{"compound": "hexagonal SmAgPb", "space_group": "P63mc", "method": "r2SCAN + SOC", "remark": "The undoped crystal's own electrons and holes change the coefficient by 10 μV/K or more up to 10²⁰ per cm³ at 300 K, up to 10²⁰ at 600 K and up to 10²¹ at 900 K, and the second set's often at heavier doping and lower temperature too. Those values, of which some even have their sign reversed, hang on the overlap, and on giving electrons and holes the same relaxation time. r2SCAN can close a real gap. In the DFT code and without spin-orbit coupling, HSE06 gives these bands no gap", "intrinsic carrier concentration at 300 K [cm^-3]": 2.9e+20, "intrinsic carrier concentration at 600 K [cm^-3]": 3.2e+20, "intrinsic carrier concentration at 900 K [cm^-3]": 3.9e+20}
{"compound": "ZrNiH3", "space_group": "Cmcm", "method": "r2SCAN + SOC", "remark": "The undoped crystal's own electrons and holes change the coefficient by 10 μV/K or more up to 10²¹ per cm³ at 300 K, up to 10²¹ at 600 K and up to 10²¹ at 900 K, and the second set's often at heavier doping and lower temperature too. Those values hang on the overlap, and on giving electrons and holes the same relaxation time. r2SCAN can close a real gap", "intrinsic carrier concentration at 300 K [cm^-3]": 7.3e+21, "intrinsic carrier concentration at 600 K [cm^-3]": 7.4e+21, "intrinsic carrier concentration at 900 K [cm^-3]": 7.5e+21}
{"compound": "tetragonal Ti2Ni2InSb", "space_group": "I-42d", "method": "HSE06 + SOC", "intrinsic carrier concentration at 300 K [cm^-3]": 8.4e+14, "intrinsic carrier concentration at 600 K [cm^-3]": 8.6e+17, "intrinsic carrier concentration at 900 K [cm^-3]": 1.2e+19}
{"compound": "YPd2Bi", "space_group": "Fm-3m", "method": "HSE06 + SOC", "intrinsic carrier concentration at 300 K [cm^-3]": 4.6e+20, "intrinsic carrier concentration at 600 K [cm^-3]": 5.2e+20, "intrinsic carrier concentration at 900 K [cm^-3]": 6.2e+20}